Compound & Symmetry & System & Method & Ionization potential [eV] \\
\hline
NaO & Immm & (010) surface, 4.8 Å film & r²SCAN+rVV10 & 3.83 \\